PW6B95-D3(BJ)//ωB97X-D3(BJ) run on reactant complex of the gas-phase reaction Ru(EtCp)(dmpd) + Si(OH)4 → Ru(OSi(OH)3)(dmpd) + EtCpH, singlet; second reactant: a molecular model of a silanol, in a model with no Si-H; surface modeled: silica; EtCpH: 1-ethylcyclopentadiene, dmpd: 2,4-dimethylpentadienyl (remark: not checked against measurements) finished: ΔH_298 with respect to the isolated reactants = -39.4 kJ/mol